Computed values

[DFT (r2SCAN)] W₂Ru₅Ir (Amm2, #38): single-crystal elastic constant C11 = 672 GPa, single-crystal elastic constant C12 = 206 GPa, single-crystal elastic constant C13 = 196 GPa, single-crystal elastic constant C22 = 588 GPa, single-crystal elastic constant C23 = 219 GPa, single-crystal elastic constant C33 = 594 GPa